Computed values

tetragonal HfFePt₂ in P4/mmm, #123 by MACE-MPA-0 (machine-learned potential) → volume 15.4 A^3/atom
monoclinic InGaSSe in Cm, #8 by MACE-MPA-0+D3(BJ) (machine-learned potential) → volume 23.6 A^3/atom
Mo2N in P63/mmc by optB88-vdW → calculated VBM–CBM gap 0.00 eV [lab value: Mo2N (phase not stated): band gap 0 eV (a metal, no gap)]
monoclinic Mg₃ZnSi₂O₈ in Cm, #8 by HSE → calculated VBM–CBM gap 5.68 eV
cubic Nb₆RhNi in Pm-3, #200 by GGA-PBEsol → electrical resistivity at 300 K 76.4 uOhm cm
Sr2Fe2OS2Cl2 in I4/mmm by GGA-PBEsol → formation enthalpy -1.43 eV per atom
rhombohedral RuPt₂Al₄ in R-3m, #166, +2% uniaxial strain along [0001] by r²SCAN → volume 15.2 A^3/atom
CaPdGa2Ge in I4mm by optB88-vdW → lowest optical-branch frequency at the BZ center (negative for an imaginary mode) 81.34 cm^-1